Calculated properties

Within harmonic transition-state theory on r2SCAN+rVV10//rev-vdW-DF2, the reaction HfH* → Hf* + H* on Hf/N-terminated HfN(100) (remark: the same calculation in rev-vdW-DF2 missed its lab check on barriers; the program warned about an electronic state) is found to have a log10 of the forward rate constant in s⁻¹ (200 °C) of 3.5, a log10 of the forward rate constant in s⁻¹ (300 °C) of 5.2, a log10 of the forward rate constant in s⁻¹ (400 °C) of 6.4 and a log10 of the backward rate constant in s⁻¹ (300 °C, per site at unit coverages) of 9.9.